First-principles data

crystal	case	functional	remark	result
bare (110) face of copper	reaction Ru(EtCp)2 → Ru(EtCp)* + EtCp* (Ru(EtCp)2 = bis(ethylcyclopentadienyl)ruthenium), surface cell area 1.08 nm²	r2SCAN+rVV10	this method missed its lab check on barriers; the saddle covers only part of the step	ETS relative to the separated reactants -0.29 eV
amorphous HfO2 surface with an OH density of 6.7 nm⁻²	reaction O-H* + HfCpCl3 → O-HfCl3* + CpH (HfCpCl3 = trichloro(cyclopentadienyl)hafnium) at a full inhibitor layer of acetylacetone (enol) (bound by Hacac + OH* → C5H7O2* + H2O; 3.3 per nm²), less one molecule per cell,, surface cell area 1.19 nm²	optB88-vdW//r2SCAN+rVV10	not checked against measurements; one patch of a glass that a learned potential made	ETS relative to the separated reactants 0.71 eV; activation barrier relative to the adsorbed state 1.39 eV; ΔETS, inhibited minus uninhibited surface, each at its best site 1.88 eV; E(adsorbed products) − E(separated reactants) -0.06 eV; reaction energy between isolated reactants and isolated products -1.57 eV
bare Ru(0001)	reaction RuO4 → RuO3* + O* at a full inhibitor layer of 1-octanethiol (bound by OctSH → C8H17S* + ½ H2; 5.7 per nm²), 1.57 nm² cell, gas at 10 Pa	transition-state theory on optB88-vdW//r2SCAN+rVV10	not checked against measurements; from a constrained structure, not a true saddle; other bonds change too; the inhibitors move aside, over an unknown barrier; the rate leaves out the wait in a deeper state, so may be far too fast; the top may be a constrained point on the way into the layer; with estimated vibrations	log10 of the back-reaction rate constant in s⁻¹ at 250 °C -16.0
SiO2(101) (α-cristobalite, NH2 coverage 4.9 nm⁻²)	reaction Mo(CO)6 → Mo(CO)5* + CO, surface cell area 1.63 nm²	r2SCAN+rVV10	the slab has a lower form; the surface is metastable, as it has a lower form	length of the new Mo-N bond in the product 2.34 angstrom